Relaxed structures from a DFT study of an O vacancy near the interface of SiO2 on GaN(1-100)

They can include metastable forms and reference structures, such as a clean host or a free molecule. Learned potentials proposed many of the starting structures, and made any amorphous part.

A reaction's end (Ga80H6N80O69Si35), relaxed in r2SCAN:
270
Lattice="12.7344 0 0 0 10.3688 0 -0.7418 0.9081 25.2844" pbc="T T T"
N 10.9 4.708 0.41
Ga 10.911 2.735 0.59
N 4.582 4.85 0.638
Ga 10.939 7.942 0.645
Ga 1.398 8.054 0.605
N 10.855 9.896 0.647
N 1.467 10.044 0.599
Ga 1.41 2.805 0.686
N 7.719 4.622 0.699
N 1.403 4.758 0.667
Ga 7.744 8.024 0.694
Ga 4.599 2.892 0.804
Ga 4.554 8.069 0.803
N 4.626 10.023 0.828
Ga 7.737 2.709 0.945
N 7.702 9.992 0.904
Ga 12.524 0.247 1.497
Ga 9.345 5.372 1.544
Ga 12.488 5.433 1.467
N 12.517 2.197 1.572
Ga 2.973 5.491 1.598
N 9.349 7.32 1.623
N 12.554 7.385 1.586
Ga 9.351 0.219 1.725
Ga 2.989 0.292 1.693
N 2.987 2.243 1.684
N 9.411 2.164 1.723
Ga 6.177 5.436 1.659
N 2.924 7.432 1.673
N 6.165 7.38 1.685
Ga 6.152 0.276 1.839
N 6.117 2.215 1.834
N 12.511 4.796 3.345
Ga 12.515 2.833 3.412
N 2.975 4.82 3.435
N 9.353 4.784 3.416
Ga 12.536 8.017 3.423
N 12.532 9.981 3.375
Ga 9.377 2.832 3.518
Ga 2.971 2.865 3.503
N 6.156 4.811 3.496
Ga 2.945 8.036 3.503
Ga 6.162 8.01 3.524
Ga 9.356 7.981 3.464
N 9.355 9.938 3.527
N 2.97 9.992 3.501
Ga 6.153 2.862 3.608
N 6.152 9.959 3.612
Ga 1.356 5.44 4.34
Ga 10.952 5.43 4.342
Ga 10.968 0.233 4.381
Ga 1.356 0.26 4.373
N 1.36 2.216 4.378
N 7.781 2.197 4.444
N 10.966 2.19 4.407
Ga 7.773 5.433 4.389
Ga 4.55 5.454 4.403
N 1.359 7.391 4.413
N 4.543 7.399 4.426
N 7.767 7.377 4.42
N 10.962 7.38 4.387
Ga 7.774 0.238 4.455
Ga 4.543 0.258 4.461
N 4.541 2.213 4.457
Ga 1.366 2.847 6.216
Ga 10.944 2.842 6.231
N 1.369 4.803 6.192
N 4.56 4.807 6.24
N 7.762 4.798 6.229
N 10.943 4.798 6.193
Ga 10.96 8.021 6.232
N 1.372 9.985 6.215
N 10.956 9.975 6.225
Ga 7.771 2.844 6.267
Ga 4.556 2.853 6.273
Ga 1.375 8.029 6.251
Ga 4.548 8.029 6.269
Ga 7.76 8.023 6.258
N 4.547 9.979 6.278
N 7.761 9.973 6.279
N 2.953 2.206 7.144
N 12.521 2.203 7.15
Ga 2.954 5.442 7.144
Ga 9.361 5.435 7.14
Ga 12.523 5.44 7.146
N 6.168 2.207 7.159
N 9.361 2.205 7.178
Ga 6.164 5.44 7.152
N -0.196 7.391 7.203
N 2.955 7.395 7.205
N 6.15 7.391 7.17
N 9.368 7.387 7.152
Ga -0.202 10.617 7.162
Ga 2.95 10.621 7.169
Ga 6.152 10.619 7.168
Ga 9.366 10.618 7.158
Ga 2.963 2.845 8.966
Ga 9.345 2.85 9.014
Ga -0.224 2.852 8.971
Ga 6.171 2.856 8.985
N -0.214 4.809 8.989
N 2.957 4.803 8.979
N 6.166 4.809 8.992
N 9.356 4.799 8.977
Ga 6.141 8.028 9.011
Ga 9.371 8.035 8.982
N -0.2 9.977 8.997
N 2.958 9.979 8.998
N 6.145 9.977 8.992
N 9.355 9.989 8.993
Ga -0.176 8.029 9.057
Ga 2.958 8.034 9.062
N 1.365 2.179 9.842
N 4.574 2.188 9.851
N 7.744 2.227 9.948
N 10.936 2.217 9.936
Ga 7.774 5.425 9.915
Ga 10.927 5.432 9.931
Ga 1.38 5.47 9.924
Ga 4.551 5.453 9.898
N 7.768 7.379 9.86
N 10.952 7.386 9.944
Ga 4.55 10.597 9.924
Ga 7.738 10.641 9.879
Ga 10.95 10.627 9.91
N 4.55 7.404 9.991
Ga 1.384 10.585 9.952
N 1.403 7.415 10.085
Ga 1.361 2.884 11.604
Ga 4.574 2.862 11.638
Ga 7.775 8.061 11.644
N 1.347 4.841 11.727
N 4.572 4.812 11.699
N 7.72 10.006 11.684
N 10.953 9.982 11.73
Ga 7.718 2.859 11.806
Ga 10.939 2.872 11.768
N 7.802 4.799 11.764
N 10.889 4.817 11.776
Ga 10.955 8.034 11.762
N 1.4 9.947 11.789
N 4.521 9.969 11.754
Ga 4.557 8.02 11.864
Ga 1.428 8.011 12.024
N 2.953 2.261 12.479
N -0.161 2.179 12.618
N 9.34 2.173 12.643
Ga 6.171 5.416 12.614
N 6.254 7.365 12.613
Ga 9.327 10.608 12.598
N 6.095 2.171 12.734
Ga -0.24 5.411 12.702
N 9.324 7.445 12.651
Ga -0.199 10.569 12.71
Ga 6.13 10.566 12.686
Ga 2.971 5.261 12.844
Ga 9.337 5.46 12.8
Ga 2.963 10.665 12.759
N -0.249 7.353 12.888
N 3.095 7.309 13.136
H 9.366 2.462 13.624
Si 2.901 3.173 13.995
Si 0.025 2.865 14.223
O -0.302 4.428 14.234
O 6.176 4.483 14.173
O 6.085 9.555 14.212
O 9.179 9.797 14.197
H 2.913 10.373 14.249
Si 5.794 2.942 14.314
Si 6.378 7.983 14.265
Si 9.227 8.2 14.26
O -0.223 9.628 14.283
Si 12.156 8.083 14.501
O 9.438 5.032 14.573
O 1.557 2.649 14.737
O 4.243 2.74 14.763
Si 3.632 7.416 14.884
O 7.838 7.625 14.896
O 10.614 7.762 14.947
O 5.227 7.084 14.961
O 11.749 1.938 15.073
O 6.553 2.143 15.466
O 0.198 7.359 15.714
O 3.603 8.835 15.702
O 2.921 6.277 15.814
Si 9.348 4.687 16.14
O 7.904 4.072 16.492
Si 11.394 2.295 16.606
O 10.407 3.54 16.568
Si 7.233 2.666 16.833
H 2.625 2.577 16.9
O 8.204 1.429 17.129
H 3.227 2.229 17.15
O 9.565 5.848 17.242
O 0.044 2.706 17.32
Si 0.106 7.526 17.339
Si 3.877 9.078 17.302
O 10.758 1.029 17.381
Si 2.801 6.308 17.46
O 0.386 9.104 17.573
O 2.786 10.205 17.699
O 1.252 6.512 17.875
O 3.643 7.603 17.953
O 5.277 9.562 17.989
O 6.29 2.951 18.1
O 11.491 7.209 18.143
Si 9.343 1.065 18.176
O 3.396 4.997 18.181
Si 1.412 9.915 18.505
Si 10.112 6.505 18.606
O 9.038 10.021 18.823
Si 0.421 2.447 18.87
O 0.78 0.893 19.088
O 8.96 7.505 19.125
O 1.634 3.382 19.249
O 9.39 2.243 19.291
Si 3.096 3.961 19.402
O 4.167 2.764 19.477
Si 5.757 2.529 19.558
Si 5.628 9.81 19.584
O 1.806 8.911 19.685
O 6.07 0.977 19.821
O 11.924 2.892 19.792
Si 8.556 8.88 19.843
O 10.429 5.574 19.921
O 6.936 8.94 20.034
Si 10.545 2.375 20.425
O 4.294 9.55 20.491
O 6.424 3.379 20.773
O 3.117 4.663 20.845
Si 2.908 8.755 20.84
O 3.328 7.223 20.947
O 10.817 0.888 20.957
O 8.157 5.344 21.151
O 5.476 5.788 21.222
O 9.408 9.055 21.23
Si 9.754 5.073 21.318
O 10.041 3.482 21.481
Si 6.699 4.771 21.551
Si 3.884 5.867 21.551
O 12.055 8.993 21.774
Si 10.69 9.888 21.803
O 2.062 9.173 22.141
O 10.348 5.757 22.699
Si 0.579 9.306 22.788
O 3.49 5.781 23.13
O 0.312 10.893 23.11
O 6.712 4.679 23.175
O 10.528 10.409 23.32
O 2.633 0.903 23.845
O 8.216 11.054 23.822
O 8.276 6.615 23.941
O 5.432 11.085 23.887
Si 9.883 6.467 24.095
O 5.636 6.828 24.125
O 0.553 8.444 24.152
Si 9.751 1.039 24.287
Si 1.098 1.302 24.259
Si 6.906 5.862 24.253
O 10.105 2.603 24.36
O 0.793 2.867 24.365
Si 4.046 6.631 24.375
O 10.451 7.926 24.363
Si 6.866 1.18 24.547
Si 4.034 1.315 24.502
O 4.082 2.911 24.544
O 3.481 8.112 24.517
H 7.049 8.737 24.47
O 6.96 2.752 24.667
H 0.695 6.004 24.985

A reaction's end (Ga80H6N80O69Si35), relaxed in r2SCAN:
270
Lattice="12.7344 0 0 0 10.3688 0 -0.7418 0.9081 25.2844" pbc="T T T"
N 10.891 4.7 0.413
Ga 10.909 2.727 0.586
N 4.572 4.851 0.631
Ga 10.937 7.935 0.648
Ga 1.395 8.049 0.61
N 10.855 9.889 0.646
N 1.467 10.039 0.599
Ga 1.407 2.801 0.684
N 7.708 4.62 0.697
N 1.398 4.754 0.667
Ga 7.74 8.024 0.694
Ga 4.595 2.892 0.802
Ga 4.552 8.072 0.811
N 4.625 10.025 0.827
Ga 7.735 2.707 0.942
N 7.701 9.993 0.901
Ga 12.524 0.241 1.496
Ga 9.338 5.367 1.544
Ga 12.483 5.426 1.468
N 12.514 2.191 1.571
Ga 2.967 5.488 1.598
N 9.344 7.315 1.623
N 12.551 7.379 1.588
Ga 9.351 0.215 1.722
Ga 2.988 0.29 1.694
N 2.985 2.241 1.682
N 9.409 2.16 1.72
Ga 6.168 5.435 1.656
N 2.922 7.429 1.678
N 6.162 7.378 1.687
Ga 6.152 0.275 1.838
N 6.115 2.214 1.831
N 12.51 4.79 3.346
Ga 12.515 2.828 3.412
N 2.973 4.816 3.435
N 9.351 4.779 3.415
Ga 12.536 8.012 3.424
N 12.533 9.976 3.374
Ga 9.377 2.827 3.516
Ga 2.97 2.861 3.503
N 6.153 4.808 3.494
Ga 2.944 8.032 3.506
Ga 6.161 8.007 3.525
Ga 9.355 7.976 3.464
N 9.356 9.934 3.525
N 2.97 9.989 3.501
Ga 6.152 2.859 3.606
N 6.152 9.956 3.611
Ga 1.355 5.434 4.341
Ga 10.952 5.425 4.342
Ga 10.969 0.228 4.38
Ga 1.357 0.255 4.373
N 1.36 2.211 4.378
N 7.78 2.193 4.442
N 10.966 2.185 4.407
Ga 4.547 5.45 4.404
Ga 7.771 5.429 4.385
N 1.359 7.385 4.416
N 4.543 7.395 4.428
N 7.766 7.373 4.419
N 10.961 7.374 4.387
Ga 7.774 0.234 4.454
Ga 4.544 0.255 4.461
N 4.541 2.209 4.456
Ga 1.368 2.84 6.217
Ga 10.947 2.836 6.232
N 1.371 4.796 6.193
N 4.559 4.802 6.24
N 7.763 4.793 6.223
N 10.947 4.792 6.194
Ga 10.963 8.015 6.232
N 1.376 9.978 6.215
N 10.959 9.969 6.224
Ga 4.557 2.849 6.273
Ga 7.772 2.839 6.265
Ga 1.377 8.023 6.254
Ga 4.549 8.024 6.271
Ga 7.761 8.018 6.257
N 4.55 9.974 6.277
N 7.763 9.969 6.277
N 2.956 2.2 7.145
Ga -0.207 5.432 7.149
Ga 2.953 5.436 7.149
Ga 6.166 5.436 7.147
Ga 9.361 5.43 7.135
N 9.371 7.382 7.15
N -0.21 2.196 7.152
N 6.17 2.203 7.158
N 9.363 2.199 7.176
N -0.192 7.383 7.205
N 2.957 7.389 7.21
N 6.152 7.387 7.17
Ga -0.197 10.61 7.161
Ga 2.954 10.614 7.169
Ga 6.154 10.614 7.167
Ga 9.37 10.613 7.154
Ga -0.217 2.842 8.976
Ga 2.969 2.839 8.968
Ga 9.35 2.845 9.013
Ga 6.175 2.853 8.984
N -0.207 4.799 8.994
N 2.956 4.796 8.985
N 6.169 4.805 8.983
N 9.355 4.793 8.969
Ga 6.146 8.025 9.011
Ga 9.377 8.03 8.979
N -0.191 9.967 8.995
N 2.965 9.97 8.998
N 6.15 9.974 8.992
N 9.36 9.984 8.988
Ga -0.168 8.019 9.06
Ga 2.962 8.025 9.069
N 1.374 2.17 9.847
N 4.58 2.183 9.854
N 7.748 2.225 9.949
N 10.94 2.208 9.935
Ga 7.775 5.421 9.909
Ga 10.926 5.426 9.921
Ga 1.382 5.453 9.946
Ga 4.558 5.452 9.89
N 7.773 7.376 9.857
N 10.957 7.379 9.94
Ga 4.555 10.592 9.925
Ga 7.745 10.639 9.874
Ga 10.957 10.619 9.904
N 4.557 7.402 9.995
Ga 1.393 10.573 9.951
N 1.41 7.398 10.095
Ga 1.377 2.867 11.614
Ga 4.582 2.863 11.639
Ga 7.786 8.064 11.638
N 4.587 4.814 11.683
N 7.73 10.009 11.68
N 10.961 9.967 11.718
Ga 7.725 2.858 11.808
Ga 10.949 2.865 11.77
N 1.35 4.823 11.761
N 7.798 4.797 11.757
N 10.877 4.811 11.757
Ga 10.965 8.02 11.761
N 1.416 9.923 11.782
N 4.531 9.968 11.758
Ga 4.573 8.02 11.872
Ga 1.437 7.989 12.039
N 2.968 2.25 12.494
N -0.146 2.135 12.604
N 9.349 2.171 12.647
Ga 6.177 5.421 12.613
N 6.272 7.372 12.618
N 9.332 7.447 12.644
Ga 9.341 10.605 12.589
N 6.099 2.177 12.742
Ga -0.259 5.379 12.712
Ga -0.187 10.538 12.692
Ga 6.141 10.576 12.678
Ga 9.331 5.462 12.786
Ga 2.97 10.653 12.76
Ga 3.012 5.258 12.855
N -0.247 7.326 12.901
N 3.129 7.311 13.166
H 9.371 2.452 13.631
Si 2.936 3.181 14
Si 0.004 2.805 14.212
O 12.166 4.296 14.177
O 6.121 4.495 14.174
O 6.111 9.577 14.208
O 9.22 9.8 14.191
H 2.884 10.367 14.25
Si 5.792 2.943 14.325
Si 6.412 8.007 14.264
Si 9.249 8.201 14.254
O -0.199 9.606 14.266
Si 12.162 8.075 14.513
O 9.284 5.117 14.573
H 1.462 5.907 14.57
O 1.549 2.776 14.738
H 0.998 5.343 14.674
O 4.246 2.696 14.804
Si 3.694 7.456 14.915
O 7.862 7.656 14.909
O 10.623 7.747 14.95
O 5.279 7.113 14.983
O 11.88 1.789 15.11
O 6.61 2.188 15.465
O 3.663 8.887 15.712
O 0.189 7.399 15.762
O 3.027 6.341 15.897
Si 9.283 4.664 16.11
O 10.193 3.337 16.256
Si 11.302 2.235 16.544
O 7.829 4.162 16.606
Si 7.198 2.714 16.875
O 8.14 1.471 17.23
O 10.703 0.948 17.306
O 9.743 5.715 17.253
Si 3.902 9.17 17.309
O -0.228 2.886 17.389
Si 0.133 7.567 17.382
Si 2.859 6.392 17.53
O 0.421 9.144 17.586
O 2.806 10.313 17.661
O 1.295 6.559 17.908
O 3.641 7.723 18.011
O 5.299 9.637 18.008
O 6.188 2.952 18.098
Si 9.345 1.072 18.184
O 11.525 7.241 18.198
O 3.491 5.097 18.254
Si 1.436 10.015 18.473
Si 10.154 6.486 18.608
Si 0.37 2.557 18.848
O 9.037 10.05 18.869
O 0.755 1.001 18.965
O 1.641 3.478 19.024
O 8.97 7.5 19.046
O 9.537 2.292 19.236
Si 3.088 4 19.392
O 4.106 2.759 19.497
Si 5.702 2.531 19.57
Si 5.649 9.821 19.611
O 1.828 9.075 19.702
Si 8.574 8.854 19.826
O 6.055 0.994 19.876
O 12.032 2.928 19.982
O 10.423 5.585 19.951
O 6.956 8.933 20.03
Si 10.596 2.388 20.464
O 4.332 9.515 20.53
O 6.384 3.403 20.762
Si 2.912 8.769 20.84
O 3.045 4.647 20.864
O 3.249 7.206 20.879
O 10.799 0.878 20.966
O 8.124 5.358 21.147
O 5.418 5.793 21.215
O 9.439 8.998 21.212
Si 9.721 5.07 21.328
O 9.994 3.476 21.49
Si 6.658 4.791 21.543
Si 3.821 5.875 21.534
O 12.069 8.983 21.771
Si 10.695 9.866 21.799
O 2.075 9.138 22.163
O 10.325 5.745 22.708
Si 0.587 9.29 22.794
O 3.447 5.821 23.118
O 0.317 10.88 23.112
O 6.68 4.688 23.166
O 10.522 10.386 23.316
O 2.634 0.902 23.842
O 8.216 11.049 23.819
O 8.262 6.612 23.944
O 5.433 11.088 23.886
Si 9.868 6.46 24.101
O 5.62 6.83 24.121
O 0.545 8.432 24.16
Si 9.754 1.025 24.282
Si 1.098 1.296 24.259
Si 6.889 5.863 24.251
O 10.114 2.588 24.357
O 0.79 2.86 24.363
Si 4.03 6.643 24.371
O 10.443 7.917 24.366
Si 6.868 1.182 24.543
Si 4.035 1.315 24.501
O 4.081 2.911 24.542
O 3.476 8.126 24.524
H 7.042 8.734 24.47
O 6.969 2.755 24.66
H 0.69 6.002 24.985

A reaction's end (Ga80H6N80O69Si35), relaxed in r2SCAN:
270
Lattice="12.7344 0 0 0 10.3688 0 -0.7418 0.9081 25.2844" pbc="T T T"
N 10.892 4.708 0.415
Ga 10.904 2.734 0.593
N 4.573 4.843 0.627
Ga 1.392 8.048 0.606
N 10.85 9.894 0.647
N 1.463 10.038 0.598
Ga 1.403 2.799 0.687
N 7.712 4.613 0.692
N 1.395 4.752 0.669
Ga 10.932 7.941 0.653
Ga 7.737 8.019 0.692
Ga 4.593 2.886 0.803
Ga 4.55 8.062 0.801
N 4.622 10.017 0.826
Ga 7.731 2.702 0.945
N 7.698 9.988 0.901
Ga 12.519 0.242 1.496
Ga 9.334 5.366 1.546
Ga 12.48 5.428 1.471
N 12.51 2.192 1.572
Ga 2.968 5.484 1.595
N 9.34 7.314 1.625
N 12.549 7.38 1.587
Ga 9.345 0.215 1.724
Ga 2.986 0.285 1.692
N 2.982 2.236 1.683
N 9.404 2.159 1.725
Ga 6.17 5.429 1.653
N 2.921 7.425 1.671
N 6.16 7.372 1.684
Ga 6.148 0.269 1.837
N 6.112 2.209 1.834
N 12.5 4.788 3.348
Ga 12.507 2.826 3.414
N 2.97 4.813 3.434
N 9.339 4.777 3.42
Ga 12.53 8.009 3.424
N 12.526 9.973 3.373
Ga 9.368 2.825 3.522
Ga 2.965 2.857 3.503
N 6.15 4.804 3.494
Ga 2.94 8.027 3.501
Ga 6.157 8.002 3.523
Ga 9.346 7.973 3.466
N 9.348 9.93 3.525
N 2.965 9.984 3.498
Ga 6.147 2.855 3.608
N 6.147 9.951 3.609
Ga 1.349 5.431 4.338
Ga 10.938 5.421 4.344
Ga 10.96 0.225 4.378
Ga 1.351 0.251 4.369
N 1.354 2.207 4.376
N 10.959 2.181 4.408
Ga 4.545 5.446 4.404
Ga 7.761 5.424 4.4
N 1.354 7.382 4.411
N 4.538 7.391 4.425
N 7.759 7.368 4.423
N 10.954 7.371 4.386
Ga 7.768 0.23 4.455
Ga 4.538 0.25 4.457
N 4.535 2.205 4.458
N 7.772 2.191 4.451
Ga 1.358 2.836 6.215
Ga 10.935 2.831 6.234
N 1.359 4.792 6.19
N 4.555 4.798 6.242
N 7.745 4.79 6.247
N 10.922 4.786 6.195
Ga 1.368 8.018 6.249
Ga 10.951 8.009 6.231
N 1.366 9.973 6.209
N 10.946 9.962 6.219
Ga 4.549 2.846 6.274
Ga 7.76 2.836 6.276
Ga 4.543 8.02 6.268
Ga 7.753 8.011 6.261
N 4.545 9.971 6.272
N 7.755 9.964 6.277
N 2.946 2.195 7.143
N 12.514 2.188 7.149
Ga 2.947 5.435 7.139
Ga 12.506 5.426 7.136
N 6.156 2.202 7.172
N 9.353 2.194 7.183
Ga 6.147 5.431 7.177
Ga 9.347 5.422 7.161
N -0.203 7.377 7.197
N 2.95 7.386 7.201
N 6.143 7.381 7.173
N 9.361 7.373 7.155
Ga -0.21 10.602 7.152
Ga 2.946 10.61 7.159
Ga 6.148 10.612 7.164
Ga 9.361 10.607 7.155
Ga -0.231 2.833 8.973
Ga 2.952 2.84 8.962
Ga 9.339 2.837 9.022
Ga 6.157 2.853 9.001
N -0.243 4.787 8.97
N 2.947 4.794 8.968
N 6.132 4.805 9.034
N 9.333 4.787 9.007
Ga 6.137 8.019 9.012
Ga 9.369 8.016 8.985
N -0.21 9.955 8.981
N 2.962 9.967 8.986
N 6.143 9.973 8.986
N 9.352 9.973 8.986
Ga -0.182 8.006 9.053
Ga 2.956 8.02 9.061
N 1.364 2.154 9.838
N 4.555 2.206 9.876
N 10.931 2.199 9.942
Ga 1.352 5.436 9.889
Ga 4.509 5.448 9.941
N 7.763 7.365 9.861
N 10.949 7.362 9.943
Ga 1.376 10.568 9.917
Ga 4.55 10.612 9.903
Ga 7.739 10.629 9.871
Ga 10.947 10.607 9.905
N 7.736 2.217 9.952
Ga 7.748 5.413 9.952
Ga 10.921 5.408 9.956
N 4.55 7.397 9.991
N 1.4 7.385 10.077
Ga 1.359 2.831 11.614
Ga 7.785 8.038 11.645
Ga 4.534 2.881 11.671
N 1.311 4.754 11.654
N 1.387 9.927 11.742
N 10.95 9.946 11.716
N 4.55 9.985 11.718
N 7.732 9.986 11.671
Ga 7.716 2.849 11.807
Ga 10.942 2.856 11.78
N 4.437 4.84 11.786
N 7.743 4.79 11.821
N 10.897 4.8 11.81
Ga 4.596 8.049 11.848
Ga 10.964 7.995 11.764
Ga 1.428 8.012 12.014
N 2.943 2.201 12.51
N -0.165 2.116 12.612
N 9.336 2.154 12.642
N 6.267 7.351 12.618
Ga 6.147 10.568 12.65
Ga 9.335 10.589 12.588
N 6.092 2.163 12.709
Ga 6.091 5.396 12.687
N 9.33 7.425 12.65
Ga -0.203 10.523 12.684
Ga 2.966 10.57 12.697
Ga -0.183 5.357 12.768
Ga 9.331 5.444 12.81
Ga 2.778 5.452 12.804
N -0.239 7.318 12.886
N 3.164 7.498 13.098
H 9.358 2.427 13.627
H 1.738 5.632 13.975
Si 0.008 2.733 14.237
Si 2.945 2.711 14.161
H 3.131 4.178 14.214
O 5.869 4.41 14.214
O 6.121 9.578 14.187
O 9.206 9.785 14.19
H 2.858 10.333 14.195
Si 5.777 2.819 14.321
O -0.306 4.293 14.255
Si 6.403 8.005 14.255
Si 9.246 8.189 14.256
O -0.189 9.597 14.263
Si 12.176 8.057 14.499
O 9.392 5.042 14.591
O 4.322 2.226 14.831
O 1.511 2.374 14.799
Si 3.662 7.526 14.867
O 7.853 7.633 14.901
O 10.631 7.745 14.939
O 5.244 7.131 14.961
O 11.684 1.841 15.065
O 6.753 2.186 15.4
O 0.198 7.356 15.737
O 3.674 8.941 15.698
O 2.959 6.407 15.823
Si 9.349 4.706 16.162
O 10.34 3.483 16.523
Si 11.351 2.259 16.587
O 7.889 4.17 16.588
Si 7.271 2.716 16.835
O 8.228 1.484 17.179
O 9.685 5.855 17.246
O -0.006 2.732 17.273
Si 3.919 9.173 17.3
O 10.763 1.008 17.417
Si 0.142 7.572 17.355
Si 2.846 6.401 17.46
O 0.451 9.152 17.54
O 2.829 10.311 17.688
O 1.297 6.568 17.897
O 6.233 2.929 18.037
O 3.662 7.708 17.964
O 5.318 9.632 18.001
Si 9.357 1.086 18.218
O 3.466 5.079 18.155
O 11.536 7.285 18.193
Si 1.453 9.985 18.48
Si 10.164 6.542 18.622
Si 0.429 2.504 18.811
O 9.023 10.046 18.847
O 0.801 0.958 19.052
O 1.659 3.458 19.077
O 8.979 7.522 19.116
O 9.435 2.271 19.321
Si 3.114 4.016 19.342
O 4.148 2.788 19.427
Si 5.738 2.549 19.52
Si 5.65 9.843 19.604
O 1.832 8.996 19.676
O 6.074 1.013 19.85
O 11.975 2.936 19.796
O 10.462 5.61 19.939
Si 8.565 8.888 19.854
O 6.947 8.957 20.055
Si 10.604 2.4 20.44
O 4.317 9.567 20.508
O 6.416 3.428 20.709
O 3.113 4.683 20.804
Si 2.921 8.779 20.831
O 3.32 7.237 20.905
O 10.872 0.905 20.959
O 8.175 5.348 21.145
O 5.477 5.816 21.212
O 9.43 9.07 21.231
Si 9.776 5.09 21.324
O 10.093 3.506 21.494
Si 6.702 4.793 21.526
Si 3.879 5.887 21.523
O 12.067 8.989 21.774
Si 10.714 9.903 21.8
O 2.073 9.16 22.143
O 10.357 5.775 22.708
Si 0.591 9.297 22.788
O 3.48 5.797 23.102
O 0.319 10.884 23.109
O 6.711 4.676 23.15
O 10.534 10.422 23.315
O 2.632 0.9 23.844
O 8.215 11.05 23.821
O 8.271 6.607 23.939
O 5.431 11.082 23.885
Si 9.878 6.472 24.102
O 5.631 6.815 24.117
Si 6.902 5.85 24.242
O 0.557 8.436 24.152
Si 9.749 1.038 24.286
Si 1.096 1.297 24.26
O 10.096 2.603 24.363
O 0.788 2.861 24.365
Si 4.04 6.627 24.362
O 10.44 7.933 24.369
Si 6.864 1.177 24.543
Si 4.033 1.31 24.501
O 4.08 2.906 24.543
O 3.483 8.11 24.514
H 7.04 8.729 24.468
O 6.958 2.751 24.663
H 0.684 5.999 24.987
